Calculated properties

PBEsol gives BaTiMnAs2O in Pmmm (remark: doubtful: the cell and its end members may not have kept one structure) a mixing enthalpy with respect to P4/mmm BaTi2As2O and P4/mmm BaMn2As2O of -24.95 meV atom⁻¹.